Simulation summary

We ran r²SCAN+rVV10 on a-Ge0.25Si0.32Se0.43 (remark: a learned potential made the glass) and found that its density d is 3.90 g/cm³. When a-Ga0.53In0.26Zn0.21O1.4 is calculated with r²SCAN+rVV10 (remark: a learned potential made the glass), the volumetric mass density is 5.769 g/cm³, the elastic modulus is 107.578 GPa, the average coordination number of the cations is 4.785, the average bond length is 1.991 angstrom and the ΔEf is -1.863 eV atom⁻¹. We ran r²SCAN+rVV10 on a-Sb0.22Te0.4Se0.38 (remark: a learned potential made the glass) and found that its density d is 5.47 g/cm³. When amorphous La54Ta46 oxide is calculated with r²SCAN+rVV10 (remark: a learned potential made the glass), the volumetric mass density is 7.166 g/cm³, the elastic modulus is 90.986 GPa, the average coordination number of the cations is 6.578, the average bond length is 2.285 angstrom and the ΔEf is -3.484 eV atom⁻¹. We ran r²SCAN+rVV10 on a-Zr0.53Hf0.47O2 (remark: a learned potential made the glass) and found that its density d is 7.36 g/cm³. When a-Ta0.73Ti0.17Si0.1O2.365 is calculated with r²SCAN+rVV10 (remark: a learned potential made the glass), the density d is 6.64 g/cm³. When a-In0.62Zn0.29Ge0.09O1.4 is calculated with r²SCAN+rVV10 (remark: a learned potential made the glass), the volumetric mass density is 6.385 g/cm³, the elastic modulus is 103.863 GPa, the average coordination number of the cations is 5.143, the average bond length is 2.091 angstrom and the ΔEf is -1.723 eV atom⁻¹. We ran r²SCAN+rVV10 on a-Hf0.72Ti0.28O2 (remark: a learned potential made the glass) and found that its volumetric mass density is 8.090 g/cm³, its elastic modulus is 145.098 GPa, its average coordination number of the cations is 6.295, its average bond length is 2.069 angstrom and its ΔEf is -3.605 eV atom⁻¹. We ran r²SCAN+rVV10 on a-Ta0.5Ti0.35Pb0.15O2.1 (remark: a learned potential made the glass) and found that its density d is 6.75 g/cm³. When a-Si0.91Mg0.09O1.91 is calculated with r²SCAN+rVV10 (remark: a learned potential made the glass), the volumetric mass density is 2.318 g/cm³, the elastic modulus is 73.527 GPa, the average coordination number of the cations is 4.025, the average bond length is 1.656 angstrom and the ΔEf is -2.969 eV atom⁻¹. We ran r²SCAN+rVV10 on a-In0.44Sn0.28Al0.21Ga0.07O1.64 (remark: a learned potential made the glass) and found that its volumetric mass density is 6.104 g/cm³, its elastic modulus is 127.462 GPa, its average coordination number of the cations is 5.496, its average bond length is 2.058 angstrom and its ΔEf is -2.072 eV atom⁻¹. When a-Hf0.87Zr0.13O2 is calculated with r²SCAN+rVV10 (remark: a learned potential made the glass), the volumetric mass density is 8.921 g/cm³, the elastic modulus is 148.865 GPa, the average coordination number of the cations is 6.470, the average bond length is 2.113 angstrom and the ΔEf is -3.712 eV atom⁻¹.